Calculated properties

Task: estimate the HSE06-D3(BJ)//r²SCAN+rVV10 with a ωB97M-V cluster correction result for the etch step (*O)3SiF + HF(g) + HF(g) → (*O)2SiF2 + *OH + HF(g) (HF breaking the Si-O back bond, with a second HF as the proton's relay) on low quartz SiO2(10-10) with 7.6 vicinal silanols per square nanometre (supercell cross-section 1.31 nm²) (remark: r2SCAN+rVV10 missed its lab check on barriers; a lower path may exist; the reference surface relaxed to a lower form).
Answer: energy barrier from the adsorbed reactants to the transition state 2.40 eV, transition-state energy relative to the separated reactants 1.17 eV and reverse barrier from the adsorbed products 1.27 eV

Task: estimate the rev-vdW-DF2//r²SCAN+rVV10 result for the etch step HF(g) → F (on 1 Ti) + H (on 1 O), with the surface's Ti-F formed (HF splitting its H-F bond, starting over Ti and O) on fluorinated anatase TiO2(001), with 4.7 terminal F per nm² (1.28 nm² cell) (remark: not checked against measurements).
Answer: intrinsic activation energy (relative to the adsorbed reactant) 0.06 eV, transition-state energy relative to the separated reactants -0.17 eV, reverse activation energy 0.48 eV and overall energy barrier (largest energy rise from any state to any later state) 0.06 eV

Task: estimate the r²SCAN on r²SCAN+rVV10 geometries result for the reaction W-O + HF → W-F + H-O of one molecule with one W-O bond in amorphous WO3 (at the bond with the lowest transition state found) (remark: barely checked against measurements; a learned potential made the glass; its cells are open ones, with large voids; probably about 0.2 eV too low, to judge by coupled cluster on molecules; the search is unsure in glasses with a metal; the molecule may have easier ways to react; the attacked bond doesn't fully break; a higher saddle may lie on the way).
Answer: barrier to reaction from the molecule's energetically most favourable state beside the bond 0.06 eV

Q: What does rev-vdW-DF2//r²SCAN+rVV10 give for the etch step *PdCl + *Cl → PdCl2(g) (the Pd is an adatom, and takes Cl from the terrace) on Pd(111) at a terrace loading of 1.0 Cl/nm² (1.05 nm^2 surface supercell) (remark: not checked against measurements; a higher saddle may lie on the way; its electronic state is in doubt)?
A: The activation energy is 0.08 eV and the reverse barrier from the adsorbed products is 0.37 eV.

Task: estimate the rev-vdW-DF2//r²SCAN+rVV10 result for the reaction Si4H10(g) → Si2H5* + Si2H5* (dissociative adsorption; Si2H5 goes to the Ge rest atom and Si2H5 to the Ge adatom) at an adatom and the nearest rest atom (bare Ge and bare Ge) on clean germanium (111) surface with a 2×2 array of adatoms (periodic surface cell, 1.66 nm²) (remark: r2SCAN+rVV10 missed its lab check on barriers).
Answer: activation barrier from the adsorbed state 0.73 eV, transition-state energy relative to the separated reactants 0.16 eV, reverse activation energy 1.38 eV and overall activation energy, largest rise from any state to a later one 0.73 eV

Q: What does ωB97M-V//r²SCAN+rVV10 give for the ligand transfer F* + SiCl2(CH3)2 → Cl* + SiFCl(CH3)2, which hands Cl to a top Pb atom (originally bonded to 7 F) on PbF2 (β polymorph), (111) surface (1.35 nm^2 surface supercell) (remark: r2SCAN+rVV10 missed its lab check on barriers; a barrierless path may exist; a lower path may exist)?
A: The ΔE‡ relative to the initial state is 0.19 eV and the transition-state energy relative to the separated reactants is -0.30 eV.

Task: estimate the HSE06-D3(BJ)//r²SCAN+rVV10 result for the reaction SiH3* → SiH2* + H* (decomposition of an adsorbed fragment; the group's H moves to a surface Ga atom that is two bonds from its site, and its Si atom bonds to a surface As atom that is three or more bonds from its site) at two bonded surface atoms (Ga-SiH3 and As-H) on otherwise unpassivated GaAs(110) surface (periodic surface cell, 1.35 nm²) (remark: r2SCAN+rVV10 missed its lab check on barriers).
Answer: activation energy 1.07 eV and reverse activation energy 0.90 eV

Task: estimate the HSE06-D3(BJ)//r²SCAN+rVV10 result for the etch step (*N)(*O)2Si(NH2) + HF(g) → (*N)(*O)SiF(NH2) + *OH (HF breaking the Si-O back bond) on amorphous Si2N2O with 1.7 NH2, 3.4 OH and 3.4 NH per nm² (at the Si that starts bonded to O at 1.63, O at 1.64, N at 1.71 and N at 1.72 Å, whose 1.63 Å bond breaks, 1.18 nm² cell) (remark: r2SCAN+rVV10 missed its lab check on barriers; its edge-sharing tetrahedra may be unusually reactive; one patch of a glass that a learned potential made; one site of one small amorphous model; the surface is metastable, as it has a lower form).
Answer: energy barrier from the adsorbed reactants to the transition state 1.15 eV, transition-state energy relative to the separated reactants 0.23 eV and reverse activation energy 0.45 eV